Calculated properties

Cu2AgInP2O8 (space group C2/m) / DFT-PBEsol (remark: doubtful: the cell and its end members may not have kept one structure) / energy of mixing from Ag3InP2O8 and Cu3InP2O8 in the C2/m structure: -2.361 meV/atom